First-principles data

formula; symmetry; functional; remark; ΔH_f [eV per atom]
Y2Sc2CSb2; I4/mmm; r2SCAN; -; -1.1
AlBNAs; Pmm2; LDA; doubtful: it includes the strain energy of another functional's geometry; -0.4